formula	system	theory	remark	shortest d(Se–H) [Å]	Se-Si internuclear distance [Å]
gaseous SeH(SiMe3)⁻	doublet, in loosely held pieces, anion of: hydrido(trimethylsilyl)selenium	ωB97X-D3(BJ)	the ion is at best metastable	2.210	2.205